Task: estimate the MS2 result for a neutral In-on-Sb antisite in In2AlGaAs3Sb (Pm) (32-atom cell).
Answer: computed HOMO-LUMO gap 0.000 eV